Computed values

Task: estimate the PET-OMAD-S (machine-learned potential) result for PbSnSe2 (space group P4/mmm) (biaxially strained by -1.6% in the (001) plane).
Answer: cell volume per atom 27 Å³ per atom

Task: estimate the r2SCAN+rVV10 result for TiZrSeTe3 (space group P3m1) (remark: without LO-TO splitting).
Answer: top zone-centre optical mode 269 1/cm

Task: estimate the DFT-r2SCAN result for La3AgO6 (space group P2/m).
Answer: cell volume per atom 15 Å³ per atom

Task: estimate the DFT-PBEsol result for Ta2NbW5 (space group P-4m2).
Answer: density of electronic states g(E) within roughly 0.2 eV on either side of the Fermi level 0.480 states/eV per atom, Hill shear modulus 113.8 GPa, Young's modulus E in the Hill approximation 300.3 GPa, C11 420.4 GPa, C12 221.8 GPa and C13 188.2 GPa

Q: What does DFT-HSE06 give for Y2ScAlO6 (space group R-3) (on the lattice of La2ScAlO6)?
A: The calculated E_g (direct) is 5.997 eV.

Task: estimate the HSE06+D3(BJ) result for Hf6TeSe3 (space group Amm2) (biaxially strained by +0.5% in the (001) plane).
Answer: cell volume per atom 21 Å³ per atom

Task: estimate the DFT-PBEsol result for SrCo2Pb2 (space group I4/mmm) (on the lattice of SrCo2Sn2).
Answer: density of electronic states g(E) within roughly 0.2 eV on either side of the Fermi level 0.748 states/eV per atom

Q: What does DFT-r2SCAN give for Ru2Ag (space group P-6m2) (remark: without LO-TO splitting)?
A: The top zone-centre optical mode is 286 1/cm.

Task: estimate the DFT-PBEsol result for Mn5Si (space group Cmmm) (at 4 GPa).
Answer: density of electronic states g(E) within roughly 0.2 eV on either side of the Fermi level 1.203 states/eV per atom, spin polarization near the Fermi level 39.80 % and max. atomic spin moment m_s 2.091 μB

Task: estimate the DFT-PBEsol result for La3YO8 (space group Cm) (in the unit cell of YLu3O8) (remark: without LO-TO splitting).
Answer: top zone-centre optical mode 1080 1/cm

Q: What does GW (G0W0 from PBE) give for AgCu2PS4 (space group I-42m)?
A: The calculated E_g (direct) is 2.136 eV.

Q: What does AM05 give for Hg3ZnTe4 (space group Pm)?
A: The calculated E_g is 0.0 eV.

Q: What does HSE12s+SOC give for VZn2Ga (space group P4/mmm) (remark: without LO-TO splitting)?
A: The top zone-centre optical mode is 270 1/cm.

Task: estimate the DFT-PBEsol result for MgZn4Te5 (space group I-4m2).
Answer: static dielectric constant 11

Task: estimate the mBEEF result for PdCuZnAl (space group F-43m).
Answer: cell volume per atom 13 Å³ per atom

Task: estimate the PET-OMAD-S (machine-learned potential) result for Ti4CSb2N (space group P-3m1).
Answer: Hill shear modulus 74.29 GPa, Young's modulus E in the Hill approximation 191.3 GPa, C11 229.2 GPa, C12 108.1 GPa, C13 105.5 GPa and C33 254.3 GPa

Q: What does DFT-HSE06 give for Cd2STe (space group P-4m2) (+2.4% uniaxial strain along [100])?
A: The calculated E_g (direct) is 1.327 eV.

Q: What does PET-OMat-S (machine-learned potential) give for NbIn3 (space group I4/mmm)?
A: The C44 is 38.23 GPa, the Poisson's ratio ν_H in the Hill approximation is 0.298, the v_L (polycrystal) is 4.094 km/s, the v_t (polycrystal) is 2.196 km/s and the elastic-constant Debye temperature T_D is 262.9 K.

Q: What does DFT-HSE06 give for CsK3Zn2Se4 (space group Cm)?
A: The conduction-band effective mass is 0.26 m_0.

Q: What does DFT-HSE06 give for Mg2Y2Ag3Au (space group I4mm)?
A: The calculated E_g is 0.0 eV.

Task: estimate the PET-OMAD-S (machine-learned potential) result for barium disulfide (space group I4/mcm) (biaxially strained by +1.5% in the (001) plane).
Answer: strain energy 2.992 meV/atom and half-trace of the in-plane stress tensor (compression negative) 1.190 GPa

Task: estimate the DFT-PBEsol result for Li2InGaSe4 (space group I-4) (at a pressure of 1.5 GPa).
Answer: static dielectric constant 9

Task: estimate the DFT-HSE06 result for SrMgO2 (space group P4/nmm) (on the lattice of BaMgO2).
Answer: calculated E_g 4.1 eV

Q: What does PET-OMAD-S (machine-learned potential) give for LaNi2Al3 (space group P6/mmm)?
A: The lowest ω_opt(Γ) (< 0 if imaginary) is 100.9 1/cm.